Simulation summary

compound  space group  system  method  result
Pd₂Be₁₇  P6̄m2  (0001) slab  r2SCAN  surface energy σ 1.9 J m⁻²
TaBO4  I41/amd  temperature: 300, mass of: Ta, mass: 45.0  Boltzmann equation in r²SCAN, with Ta's mass set to 45  average lattice thermal conductivity at 300 K (BTE, r2SCAN) with the atomic mass of one element changed 58.17 W m⁻¹ K⁻¹; lattice thermal conductivity along the most conductive direction at 300 K (BTE, r2SCAN, atomic mass of one element changed) 72.22 W m⁻¹ K⁻¹; lowest directional κL at 300 K (r2SCAN, phonon BTE, mass of one element altered) 51.14 W m⁻¹ K⁻¹; κL,max/κL,min at 300 K (r²SCAN, BTE, mass of one element modified) 1.41; κ_lat (avg., isotopically pure, 300 K, r2SCAN-BTE, mass of one element modified) 58.55 W m⁻¹ K⁻¹; mean relative phonon linewidth at 300 K (BTE, r2SCAN, one element's mass changed) 0.52 %